When 0.5 µm of AlGaAs2, doped to 2e15 cm⁻³ is calculated with PBEsol, the formation energy relative to the binaries is 4.4 meV/atom.

We ran PBEsol on 25 µm of 2H-AlGa3N4, doped to 2e15 cm⁻³ and found that its formation energy relative to the binaries is 4.1 meV/atom.